DFT results

Formula	Space group	expt.	Functional	Result
orthorhombic In4B4P2Sb5As	Fmm2, no. 42	-	r2SCAN meta-GGA	density 5.611 g/cm³; mean nearest-neighbour distance 2.384 Å; cell length a 7.905 Å; b-axis length 7.950 Å; unit cell dimension c 23.51 Å; average distance from Sb to its 2 nearest neighbors 2.357 Å
orthorhombic NbPd6Au2 intermetallic	Immm, no. 71	-	r2SCAN meta-GGA	density 13.25 g/cm³; mean nearest-neighbour distance 2.749 Å; cell length a 3.917 Å; b-axis length 8.430 Å; unit cell dimension c 8.542 Å; average distance from Pd to its 12 nearest neighbors 2.810 Å
monoclinic Ti4Zn2AlGa5 intermetallic	Cm, no. 8	-	r2SCAN meta-GGA	density 6.342 g/cm³; mean nearest-neighbour distance 2.688 Å; cell length a 7.601 Å; b-axis length 7.963 Å; unit cell dimension c 6.328 Å; conventional-cell β 107.4 degrees
orthorhombic Cu2Ac2O2SeS	Imma, no. 74	-	HSE06 hybrid DFT	density 7.972 g/cm³; mean nearest-neighbour distance 2.448 Å; cell length a 5.834 Å; b-axis length 5.853 Å; unit cell dimension c 17.67 Å; average distance from S to its 4 nearest neighbors 2.419 Å
orthorhombic Al8Cu2Ag2Pt3Ni	Fmm2, no. 42	-	r2SCAN meta-GGA	density 8.633 g/cm³; mean nearest-neighbour distance 2.554 Å; cell length a 7.695 Å; b-axis length 7.727 Å; unit cell dimension c 15.56 Å; average distance from Pt to its 12 nearest neighbors 2.707 Å
monoclinic MnFeCo2Ni6 intermetallic	P2_1/m, no. 11	-	r2SCAN meta-GGA	density 8.762 g/cm³; mean nearest-neighbour distance 2.456 Å; cell length a 7.918 Å; b-axis length 3.504 Å; unit cell dimension c 7.935 Å; conventional-cell β 90.30 degrees
orthorhombic Mn3CrGa2 intermetallic	Amm2, no. 38	-	r2SCAN meta-GGA	density 8.516 g/cm³; mean nearest-neighbour distance 2.406 Å; cell length a 4.004 Å; b-axis length 4.005 Å; unit cell dimension c 8.665 Å; average distance from Mn to its 8 nearest neighbors 2.440 Å
Pt8Cu	I4/mmm	-	r2SCAN meta-GGA	density 20.04 g/cm³; mean nearest-neighbour distance 2.716 Å; cell length a 8.297 Å; unit cell dimension c 3.910 Å; average distance from Pt to its 12 nearest neighbors 2.770 Å
Ag2Al	P2/m	Ag2Al (Mg type (hP2), P63/mmc): density = 8.12 g/cm³	DFT (PBEsol)	density 8.347 g/cm³; mean nearest-neighbour distance 2.764 Å; average distance from Al to its 12 nearest neighbors 2.838 Å
Ga4Se3STe2	Cm	-	r2SCAN meta-GGA	density 4.712 g/cm³; mean nearest-neighbour distance 2.414 Å; cell length a 12.75 Å; b-axis length 7.282 Å; unit cell dimension c 7.292 Å; conventional-cell β 123.3 degrees
orthorhombic HgZn3SSeTe2	Fmm2, no. 42	-	r2SCAN meta-GGA	density 6.032 g/cm³; mean nearest-neighbour distance 2.509 Å; cell length a 8.416 Å; b-axis length 8.460 Å; unit cell dimension c 23.60 Å; average distance from Zn to its 4 nearest neighbors 2.534 Å
monoclinic Zr2TiPt2Ni intermetallic	P2_1/m, no. 11	-	DFT (PBEsol)	density 11.07 g/cm³; mean nearest-neighbour distance 2.641 Å; cell length a 5.214 Å; b-axis length 4.219 Å; unit cell dimension c 9.271 Å; conventional-cell β 93.03 degrees
cubic Sc4TeSe3	Pm-3m, no. 221	-	r2SCAN meta-GGA	density 5.173 g/cm³; mean nearest-neighbour distance 2.795 Å; cell length a 5.591 Å; average distance from Se to its 6 nearest neighbors 2.795 Å; average distance from Te to its 6 nearest neighbors 2.795 Å
trigonal cesium selenite (Cs2SeO3)	P-3m1, no. 164	-	HSE06 hybrid DFT	density 4.236 g/cm³; mean nearest-neighbour distance 2.206 Å; cell length a 6.676 Å; unit cell dimension c 7.977 Å; average distance from Se to its 3 nearest neighbors 1.691 Å
cubic Co4Fe8Si3Ge	P-43m, no. 215	-	DFT (PBEsol)	density 8.122 g/cm³; mean nearest-neighbour distance 2.395 Å; cell length a 5.557 Å; average distance from Ge to its 8 nearest neighbors 2.430 Å; average distance from Si to its 8 nearest neighbors 2.399 Å
monoclinic tellurium disulfide (TeS2)	C2, no. 5	-	r2SCAN+D3(BJ)	density 3.907 g/cm³; mean nearest-neighbour distance 2.207 Å; average distance from S to its 2 nearest neighbors 2.270 Å; average distance from Te to its 2 nearest neighbors 2.460 Å